Computed values

- Cu2GeTe3 [Cc]: MACE-MPA-0 (machine-learned potential) energy of formation -0.12 eV per atom [expt.: Cu2GeTe3 (phase not stated): formation enthalpy = -92 kJ/mol (298 K, EMF)]
- Sn4AgPd3Ca2 [P-4m2, #115], on the lattice of Ca2Pd3AgGa4: PBEsol theoretical band gap 0.00 eV
- Ag3Mn [Pm-3m, #221]: SevenNet-l3i5 (machine-learned potential) (remark: not the ground state) energy of formation 0.16 eV per atom
- In2AuNi2 [P3m1, #156]: HSE06 volume 16.9 Å³ per atom